Crystal & Symmetry & Theory & Result \\
\hline
ZnRb$_2$Ge$_2$O$_6$ & C222$_1$ & HSE06 & calculated minimum direct energy gap 4.80 eV; calculated band gap in the presence of spin-orbit coupling 4.80 eV \\
cesium thallium chromium chloride (CsTlCrCl$_6$) & P312 & HSE06 & calculated minimum direct energy gap 2.74 eV; calculated band gap in the presence of spin-orbit coupling 0.99 eV \\
Sr2Mn(OH)6 & P21/c & HSE06 & calculated minimum direct energy gap 3.86 eV \\
MgZnS2 & P-4m2 & HSE06 & calculated minimum direct energy gap 3.81 eV; calculated band gap in the presence of spin-orbit coupling 3.78 eV \\
TcNa$_5$O$_4$F$_2$ & Amm2 & HSE06 & calculated minimum direct energy gap 2.92 eV \\
AgPdSn2F11 & C2/m & HSE06 & calculated minimum direct energy gap 2.60 eV \\
magnesium molybdenum oxide (Mg$_2$MoO$_4$) & P4$_1$22 & HSE06 & calculated minimum direct energy gap 1.88 eV \\
CaFe2O4-type magnesium aluminium oxide & - & HSE06 & calculated minimum direct energy gap 7.14 eV; calculated band gap in the presence of spin-orbit coupling 7.14 eV \\